[r2SCAN+rVV10] Pd2Si(10-10)/GaS(0001) interface (remark: this method failed a lab check: work of separation): separation work = 0.73 J m⁻²
[r2SCAN+rVV10] Ti3B4(001)/BaPdS2(110) interface (remark: this method failed a lab check: work of separation): separation work = 2.75 J m⁻²